1. orthorhombic BaScTe3 (Pnma): r2SCAN+rVV10 total DOS at the Fermi energy calculated with SOC 0.45 per eV per atom
2. tetragonal K4InBr4Cl (I4/m): r2SCAN+rVV10 zz component of the K electric-field-gradient tensor in its principal axis system 0.126 ×10²¹ V/m², EFG asymmetry (K) 0.12, K NQCC (absolute value) 0.184 MHz, highest pure quadrupole resonance frequency of potassium 0.092 MHz, zz component of the In electric-field-gradient tensor in its principal axis system 1.94 ×10²¹ V/m², EFG asymmetry (In) 0.00
3. tetragonal CsMgAs (P4/nmm): r2SCAN+rVV10 shifted to the HSE06 gap refractive index at 589 nm (E ⊥ c) 2.93, index of refraction for c-polarized light (589 nm) 2.80
4. Sr3Pd4Si2 (C2/m): r2SCAN atomic volume 22.4 Å³/atom
5. monoclinic Na3PaTi2S6 (C2/m): r2SCAN shifted to the HSE06 gap n_∞ 3.01, electronic dielectric constant 9.08, refractive index n (λ = 589 nm) 2.60, static electronic birefringence 0.962, Δn at 589 nm 1.349, photon energy at which the direct absorption coefficient reaches 1 μm⁻¹ 1.32 eV
6. AgInHfTe3 (P21/m): r2SCAN+rVV10 shifted to the HSE06 gap refractive index n_b at 589 nm 4.32, refractive index along a* (λ = 589 nm) 4.37, index of refraction for c-polarized light (589 nm) 5.56
7. tetragonal Mn5Co4Ru (P4/mmm): r2SCAN magnetization 1.91 T, spin polarisation P(E_F) 76 %
8. Li3Ni2F7 (Cmc21): r2SCAN+U closest Li–F contact distance 1.90 angstrom, closest Ni–F contact distance 1.98 angstrom
9. CsTlMgBr4 (P21/m): r2SCAN+rVV10 zz component of the Mg electric-field-gradient tensor in its principal axis system -0.28 ×10²¹ V/m², EFG asymmetry (Mg) 0.64, Mg NQCC (absolute value) 1.36 MHz, highest pure quadrupole resonance frequency of magnesium 0.382 MHz
10. orthorhombic Sc5Re2C7 (Cmmm): r2SCAN E_form -0.61 eV per atom
11. trigonal CsPbScI6 (P312): HSE06 calculated E_gap 3.42 eV
12. cubic MgPt6Cu (Fm-3m): r2SCAN real permittivity ε′ at 633 nm -18, optical dielectric constant (imaginary part, 633 nm) 21